Compound	Space group	System	Method	Remark	Cleavage energy [J/m²]
CdCl2	R-3m	sheet, 2 layers	rev-vdW-DF2	-	0.20
rhombohedral tantalum disulfide	R-3m, #166	nanosheet, 3 layers	rSCAN	doubtful: it includes the strain energy of another functional's geometry	0.01